According to HISS, the (110) facet of BaSr₂CrF₈ [P-1, triclinic] (7.1 Å thin film) has a net magnetization of 0.3 μ_B/atom.

According to hybrid DFT (HSE06), the (100) surface of Ga2AsSb [Pmn21] (6.2 Å film) has a valence band maximum below the vacuum level of 5.2 eV.

At the DFT (r2SCAN) level, the (100) facet of AuCuIn [I4mm, tetragonal] (8.5 Å thin film) shows a calculated energy gap of 0.0 eV.

According to vdW-DF3-opt1, the (110) facet of BaZn [Pm-3m, cubic] (22.6 Å thin film) (remark: doubtful: it includes the strain energy of another functional's geometry) has a surface energy σ of 0.6 J/m².

At the DFT (PBEsol) level, CaAg₆Ga₄ [P-6m2, hexagonal] shows a heat of formation of -0.2 eV/atom.

According to DFT (r2SCAN), a neutral vacant nickel site (next to 4 Fe, 4 Ni, 2 Pd and 2 Pt) in Fe₃Pt₄PdNi₄ [Pm, monoclinic] (24-atom cell, μ_i = μ_i(pure element)) (remark: doubtful: it includes the strain energy of another functional's geometry) has an E_f of 1.5 eV.

According to BEEF-vdW, the (10-11) facet of Y₃Pd₃Ag₂ [P6₃/mcm, hexagonal] (11.0 Å thin film) (remark: doubtful: it includes the strain energy of another functional's geometry) has a surface energy σ of 1.2 J/m².

At the DFT (PBEsol) level, CsAuTeSe₂ [C2/c, monoclinic] shows a heat of formation of -0.5 eV/atom.